{"formula": "double perovskite Ba2YSbO6", "sg": "Fm-3m", "xc": "LDA", "volume [Å³/atom]": 14}
{"formula": "SrZnSO5", "sg": "C2/c", "xc": "PBEsol", "volume [Å³/atom]": 11}